Simulation summary

* triclinic In₅GaAs₃PSb₂ [P1], -1.2% (010) biaxial strain: GGA-PBEsol strain-induced change in total energy 1.896 meV atom⁻¹, mean in-plane stress (negative in compression) -0.909 GPa
* Ti3Fe [Immm]: PET-OMat-S (machine-learned potential) Voigt–Reuss–Hill shear modulus 65.36 GPa, VRH Young's modulus 168.1 GPa, Poisson's ratio (Hill) 0.286, polycrystalline longitudinal sound velocity 6.280 km s⁻¹, transverse sound velocity v_t of the polycrystalline aggregate 3.437 km s⁻¹, Θ_D (elastic) 463.0 K